Computed values

compound, symmetry, system, functional, remark, result
ScTaC2, Pmmn, -, r2SCAN, -, N(E) within ~0.4 eV of EF 0.135 states/eV per atom
CrPd2Au6, C2/m, -, HSE06, not the ground state, N(E) within ~0.2 eV of EF 0.256 states/eV per atom; spin polarization near EF 8.65 %; largest single-site spin moment (m_max) 4.034 μB
(0 1 0) Nb3Mo2Ru surface, Cmmm, 6.7-Å-thick slab, r²SCAN+SOC, -, theoretical bandgap 0.00 eV
Nb5Ga3, -, "(101) slab, about 11 Å thick, with tantalum in place of the outermost niobium", HSE06, -, theoretical bandgap 0.00 eV
Y2CuO4, Cmce, "Y-site Zr (ZrY), 1 of 8 replaced", r2SCAN, -, ΔE_sub -0.96 eV
potassium metaborate, R-3c, "B-site Ge (GeB), 1 of 12 replaced", HSE06, -, theoretical largest Eg near the Fermi energy 2.470 eV; theoretical energy gap between occupied and unoccupied states 2.338 eV; net μ_spin per cell 1 μB; largest single-site spin moment (m_max) 0.181 μB
Sc3Ir2Cu, Cmmm, "neutral Sc vacancy (14-fold site), 24-atom cell", PBEsol, -, N(E) within ~0.4 eV of EF 0.501 states/eV per atom
Ba6As4BiSb, P31m, -, r2SCAN, -, calculated density 5.130 g cm⁻³; average distance from each atom to its closest neighbor 3.050 Å; lattice parameter a 9.005 Å; c-axis length 6.704 Å; mean shortest distance from Bi to any other atom 2.907 Å; mean shortest distance from Sb to any other atom 2.907 Å
Sb2Te5, -, "neutral antisite Sb on the Te sublattice (SbTe) (4-fold site) in a sheet, 35-atom host supercell, Sb-rich regime", HSE06, doubtful: it includes the strain energy of another functional's geometry, formation energy E_f 0.55 eV
Ta5B2P, Fmmm, "Ta-site Hf (HfTa) (4-fold site), 1 of 20 replaced", PBEsol, -, N(E) within ~0.4 eV of EF 0.222 states/eV per atom
La2MoO6, I41/acd, "Mo-site Pt (PtMo), 1 of 4 replaced", BEEF-vdW, -, net μ_spin per cell 2 μB; largest single-site spin moment (m_max) 0.653 μB
Y4Ge2N, I4/mmm, "(001) surface, 22.6 Å film", PBEsol, -, theoretical bandgap 0.00 eV
ordered Mg0.25Cd0.75Te, Pmm2, "Te-site I (ITe) (next to 4 Cd), doped with 6.25% iodine", HSE06, -, theoretical largest Eg near the Fermi energy 1.791 eV; theoretical energy gap between occupied and unoccupied states 0.000 eV
V3Zn2N, P4132, "neutral Zn vacancy (Vac_Zn), 24-atom simulation cell, with respect to the elemental phases", r2SCAN, -, formation energy E_f 2.25 eV
V3S4, P63/m, -, HSEsol, -, N(E) within ~0.4 eV of EF 0.256 states/eV per atom
BaCu2Al3, P6/mmm, "Cu-site Ni (NiCu), 1 of 12 replaced", HSE06, -, ΔE_sub -0.18 eV
TaMoS3Se, R3m, -, r²SCAN+D3(BJ), -, lattice parameter a 3.282 Å; c-axis length 36.86 Å
Ca5P8, C2/m, "Ca-site K (KCa) (site 1 of 3), 1 of 10 replaced", HSE06, doubtful: it includes the strain energy of another functional's geometry, ΔE_sub 3.19 eV
Ba2Zn2PAsO, Cm, "Zn-site Hg (HgZn) (site 2 of 2), 1 of 8 replaced", HSE06, doubtful: it includes the strain energy of another functional's geometry, ΔE_sub 1.24 eV
BaSrAg2Sb2, P-3m1, "neutral Sb vacancy, 24-atom cell", PBEsol, "doubtful: the moment doesn't fit the electron count, so bands are partly filled on this k-mesh", net μ_spin per cell 0.552 μB; largest single-site spin moment (m_max) 0.023 μB
Sr2Pd3AgBi4, P-4m2, -, BEEF-vdW, -, N(E) within ~0.4 eV of EF 0.441 states/eV per atom
InGa2Sb3, C2, "In-site Hg (HgIn), 1 of 6 replaced", PBEsol, -, N(E) within ~0.4 eV of EF 0.390 states/eV per atom
Sc5As4S, I4/m, -, PBEsol, -, ΔHf -1.56 eV per atom
NaAg3HfS4, P-43m, "neutral Hf vacancy (VHf), 36-atom simulation cell, with respect to the elemental phases", rSCAN, doubtful: it includes the strain energy of another functional's geometry, formation energy E_f 8.41 eV